Simulation summary

HSE06 gives In on Ga's site next to interstitial H in wurtzite GaN (P63mc) (in its lowest form at each charge) (remark: not checked against measurements) an algebraically smallest eigenvalue of P_ij, the elastic dipole tensor, in the +1 charge state with E_F at the valence-band edge (positive if the crystal expands) of 10.0 eV, a median eigenvalue of P_ij for q = +1 and E_F = E_v (positive = lattice expansion) of 13.5 eV and a most positive principal value of the elastic dipole tensor for charge state +1, Fermi level pinned at the VBM (positive for an expansive defect) of 15.8 eV.
r2SCAN gives Al on Zr's site next to C on O's site in monoclinic ZrO2 (P21/c) (in its lowest form at each charge) (remark: the supercell may bias an open shell's anisotropy; not checked against measurements) an algebraically smallest eigenvalue of P_ij, the elastic dipole tensor, in the +2 charge state with E_F at the valence-band edge (positive if the crystal expands) of -3.3 eV, a median eigenvalue of P_ij for q = +2 and E_F = E_v (positive = lattice expansion) of 0.3 eV and a most positive principal value of the elastic dipole tensor for charge state +2, Fermi level pinned at the VBM (positive for an expansive defect) of 7.9 eV.
DD-r²SCAN predicts that Au on Si's site in α-quartz SiO2 (P3221) (in its lowest form at each charge) (remark: depends on the cell's size; not checked against measurements) has an algebraically smallest eigenvalue of P_ij, the elastic dipole tensor, in the -1 charge state with E_F at the valence-band edge (positive if the crystal expands) of -1.4 eV, a median eigenvalue of P_ij for q = -1 and E_F = E_v (positive = lattice expansion) of 10.0 eV and a most positive principal value of the elastic dipole tensor for charge state -1, Fermi level pinned at the VBM (positive for an expansive defect) of 22.5 eV.
HSE06 gives a titanium–aluminum defect pair (TiHf–AlHf) in ZrHfO4 (Pc) (atomically ordered alloy, global-minimum geometry for each charge state q) (remark: the pair may not be bound; the supercell may bias an open shell's anisotropy; not checked against measurements) an algebraically smallest eigenvalue of P_ij, the elastic dipole tensor, in the -3 charge state with E_F at the valence-band edge (positive if the crystal expands) of -0.7 eV, a median eigenvalue of P_ij for q = -3 and E_F = E_v (positive = lattice expansion) of 2.8 eV and a most positive principal value of the elastic dipole tensor for charge state -3, Fermi level pinned at the VBM (positive for an expansive defect) of 11.0 eV.
r2SCAN gives a tin–sulfur defect pair (SnGe–SGe) in Ge (energetically preferred configuration in each charge state) an algebraically smallest eigenvalue of P_ij, the elastic dipole tensor, in the +1 charge state with E_F at the valence-band edge (positive if the crystal expands) of 4.6 eV, a median eigenvalue of P_ij for q = +1 and E_F = E_v (positive = lattice expansion) of 8.8 eV and a most positive principal value of the elastic dipole tensor for charge state +1, Fermi level pinned at the VBM (positive for an expansive defect) of 8.8 eV.
r2SCAN gives S on As's site next to a vacancy of Ga in zinc-blende GaAs (F-43m) (in its lowest form at each charge) (remark: the spin is unsure) a P_min (q = 0), lowest principal value of the elastic dipole tensor P_ij (P > 0 for expansion) of -9.9 eV, an intermediate principal elastic dipole component, charge 0 (sign convention: positive = expansive) of -9.9 eV and a largest principal value of the elastic dipole tensor in charge state 0 (positive for lattice expansion) of -0.6 eV.
HSE06 predicts that interstitial S in Si2N2O (Cmc21) (in the lowest form on its migration path) (remark: a rival form or path lies close; not checked against measurements) has a P_min (q = 0), lowest principal value of the elastic dipole tensor P_ij (P > 0 for expansion) of 3.2 eV, an intermediate principal elastic dipole component, charge 0 (sign convention: positive = expansive) of 5.6 eV and a largest principal value of the elastic dipole tensor in charge state 0 (positive for lattice expansion) of 6.8 eV.
r2SCAN gives a nitrogen–nitrogen defect pair (NO–NO) in hexagonal GeO2 (energetically preferred configuration in each charge state) (remark: the supercell may bias an open shell's anisotropy; not checked against measurements) an algebraically smallest eigenvalue of P_ij, the elastic dipole tensor, in the +1 charge state with E_F at the valence-band edge (positive if the crystal expands) of -12.1 eV, a median eigenvalue of P_ij for q = +1 and E_F = E_v (positive = lattice expansion) of -3.4 eV and a most positive principal value of the elastic dipole tensor for charge state +1, Fermi level pinned at the VBM (positive for an expansive defect) of 3.2 eV.
HSE06 gives Si on Hf's site next to Y on Hf's site in HfO2 (Pca21) (in its lowest form at each charge) (remark: not checked against measurements) an algebraically smallest eigenvalue of P_ij, the elastic dipole tensor, in the -1 charge state with E_F at the valence-band edge (positive if the crystal expands) of 7.7 eV, a median eigenvalue of P_ij for q = -1 and E_F = E_v (positive = lattice expansion) of 12.5 eV and a most positive principal value of the elastic dipole tensor for charge state -1, Fermi level pinned at the VBM (positive for an expansive defect) of 18.5 eV.
DD-r²SCAN gives a nickel–selenium defect pair (Ni_i–Se_Si) in Si (energetically preferred configuration in each charge state) an algebraically smallest eigenvalue of P_ij, the elastic dipole tensor, in the +2 charge state with E_F at the valence-band edge (positive if the crystal expands) of 5.1 eV, a median eigenvalue of P_ij for q = +2 and E_F = E_v (positive = lattice expansion) of 5.8 eV and a most positive principal value of the elastic dipole tensor for charge state +2, Fermi level pinned at the VBM (positive for an expansive defect) of 9.0 eV.
HSE06 gives a boron–aluminum defect pair (BC–AlSi) in 4H-SiC (energetically preferred configuration in each charge state) (remark: not checked against measurements) an algebraically smallest eigenvalue of P_ij, the elastic dipole tensor, in the +4 charge state with E_F at the valence-band edge (positive if the crystal expands) of -10.0 eV, a median eigenvalue of P_ij for q = +4 and E_F = E_v (positive = lattice expansion) of 5.9 eV and a most positive principal value of the elastic dipole tensor for charge state +4, Fermi level pinned at the VBM (positive for an expansive defect) of 5.9 eV.
r2SCAN predicts that Cd on Ga's site next to N on P's site in zinc-blende GaP (F-43m) (in its lowest form at each charge) (remark: not checked against measurements) has an algebraically smallest eigenvalue of P_ij, the elastic dipole tensor, in the -1 charge state with E_F at the valence-band edge (positive if the crystal expands) of -7.7 eV, a median eigenvalue of P_ij for q = -1 and E_F = E_v (positive = lattice expansion) of -7.7 eV and a most positive principal value of the elastic dipole tensor for charge state -1, Fermi level pinned at the VBM (positive for an expansive defect) of -5.0 eV.
HSE06 gives an antimony–gallium defect pair (SbSn–GaSn) in rutile SnO2 (energetically preferred configuration in each charge state) (remark: not checked against measurements) a P_min (q = 0), lowest principal value of the elastic dipole tensor P_ij (P > 0 for expansion) of -12.8 eV, an intermediate principal elastic dipole component, charge 0 (sign convention: positive = expansive) of -10.5 eV and a largest principal value of the elastic dipole tensor in charge state 0 (positive for lattice expansion) of -6.9 eV.
r2SCAN gives the indium–vacancy pair (VC–InC) in cubic diamond (C) (most stable configuration on the diffusion path) (remark: depends on the cell's size; this method missed its lab check) an algebraically smallest eigenvalue of P_ij, the elastic dipole tensor, in the -2 charge state with E_F at the valence-band edge (positive if the crystal expands) of 5.8 eV, a median eigenvalue of P_ij for q = -2 and E_F = E_v (positive = lattice expansion) of 41.0 eV and a most positive principal value of the elastic dipole tensor for charge state -2, Fermi level pinned at the VBM (positive for an expansive defect) of 48.0 eV.
HSE06 gives a zinc–yttrium defect pair (ZnAl–YAl) in AlN (energetically preferred configuration in each charge state) (remark: not checked against measurements) an algebraically smallest eigenvalue of P_ij, the elastic dipole tensor, in the -1 charge state with E_F at the valence-band edge (positive if the crystal expands) of 11.8 eV, a median eigenvalue of P_ij for q = -1 and E_F = E_v (positive = lattice expansion) of 27.3 eV and a most positive principal value of the elastic dipole tensor for charge state -1, Fermi level pinned at the VBM (positive for an expansive defect) of 28.2 eV.
r2SCAN predicts that Pt on Al's site in α-Al2O3 (R-3c) (in its lowest form at each charge) (remark: the supercell may bias an open shell's anisotropy; not checked against measurements) has a P_min (q = 0), lowest principal value of the elastic dipole tensor P_ij (P > 0 for expansion) of 11.5 eV, an intermediate principal elastic dipole component, charge 0 (sign convention: positive = expansive) of 13.0 eV and a largest principal value of the elastic dipole tensor in charge state 0 (positive for lattice expansion) of 20.4 eV.
HSE06 gives a vacancy–tin defect pair (VZn–SnZn) in ZnO (energetically preferred configuration in each charge state) (remark: not checked against measurements) a P_min (q = 0), lowest principal value of the elastic dipole tensor P_ij (P > 0 for expansion) of 1.8 eV, an intermediate principal elastic dipole component, charge 0 (sign convention: positive = expansive) of 9.6 eV and a largest principal value of the elastic dipole tensor in charge state 0 (positive for lattice expansion) of 10.4 eV.
RPBE gives vanadium (V, which isn't a vacancy) on Ni's site next to a vacancy of Ni in Ni (Fm-3m) (in the lowest form on its migration path) (remark: this method missed its lab check) a P_min, lowest principal value of the elastic dipole tensor P_ij (P > 0 for expansion) of -4.1 eV, a middle principal value of the elastic dipole tensor P_ij (positive = expands the crystal) of -2.9 eV and a largest eigenvalue of the defect force-dipole tensor (positive when the defect expands the lattice) of -2.8 eV.
r2SCAN predicts that Mo on In's site next to interstitial O in bixbyite In2O3 (Ia-3) (in its lowest form at each charge) (remark: the supercell may bias an open shell's anisotropy; not checked against measurements) has a P_min (q = 0), lowest principal value of the elastic dipole tensor P_ij (P > 0 for expansion) of -1.7 eV, an intermediate principal elastic dipole component, charge 0 (sign convention: positive = expansive) of 2.6 eV and a largest principal value of the elastic dipole tensor in charge state 0 (positive for lattice expansion) of 4.7 eV.
HSE06 predicts that a zirconium–aluminum defect pair (ZrLa–AlLa) in hexagonal La2O3 (energetically preferred configuration in each charge state) (remark: not checked against measurements) has an algebraically smallest eigenvalue of P_ij, the elastic dipole tensor, in the -1 charge state with E_F at the valence-band edge (positive if the crystal expands) of -12.7 eV, a median eigenvalue of P_ij for q = -1 and E_F = E_v (positive = lattice expansion) of -6.8 eV and a most positive principal value of the elastic dipole tensor for charge state -1, Fermi level pinned at the VBM (positive for an expansive defect) of 0.2 eV.
PBEsol predicts that a tantalum vacancy neighboring vanadium on a lattice site in bcc Ta (most stable configuration on the diffusion path) (remark: a rival form or path lies close; this method missed its lab check) has a P_min, lowest principal value of the elastic dipole tensor P_ij (P > 0 for expansion) of -16.1 eV, a middle principal value of the elastic dipole tensor P_ij (positive = expands the crystal) of -16.1 eV and a largest eigenvalue of the defect force-dipole tensor (positive when the defect expands the lattice) of -15.6 eV.
DD-r²SCAN predicts that a selenium–magnesium defect pair (SeP–MgIn) in InP (energetically preferred configuration in each charge state) has a P_min (q = 0), lowest principal value of the elastic dipole tensor P_ij (P > 0 for expansion) of 1.2 eV, an intermediate principal elastic dipole component, charge 0 (sign convention: positive = expansive) of 1.8 eV and a largest principal value of the elastic dipole tensor in charge state 0 (positive for lattice expansion) of 1.8 eV.
DD-r²SCAN predicts that a nitrogen–nitrogen defect pair (NO–NO) in cuprite Cu2O (energetically preferred configuration in each charge state) (remark: the supercell may bias an open shell's anisotropy; not checked against measurements) has an algebraically smallest eigenvalue of P_ij, the elastic dipole tensor, in the -1 charge state with E_F at the valence-band edge (positive if the crystal expands) of -3.6 eV, a median eigenvalue of P_ij for q = -1 and E_F = E_v (positive = lattice expansion) of -2.1 eV and a most positive principal value of the elastic dipole tensor for charge state -1, Fermi level pinned at the VBM (positive for an expansive defect) of -2.1 eV.
HSEsol gives Sr on La's site in rhombohedral LaAlO3 (R-3c) (in its lowest form at each charge) (remark: rough, as the host's stress is far from linear; the supercell may bias an open shell's anisotropy; not checked against measurements) an algebraically smallest eigenvalue of P_ij, the elastic dipole tensor, in the +1 charge state with E_F at the valence-band edge (positive if the crystal expands) of -2.3 eV, a median eigenvalue of P_ij for q = +1 and E_F = E_v (positive = lattice expansion) of 0.6 eV and a most positive principal value of the elastic dipole tensor for charge state +1, Fermi level pinned at the VBM (positive for an expansive defect) of 5.2 eV.